DFT results

At the HSEsol level, Ga14 Ge1 N16 Zn1 [P-4m2] shows a calculated band gap with spin-orbit coupling of 1.81 eV and a density of 6.22 g/cm³.
At the optB86b-vdW level, P2 S32 Se31 Si31 [P1] shows a calculated band gap with spin-orbit coupling of 0.66 eV.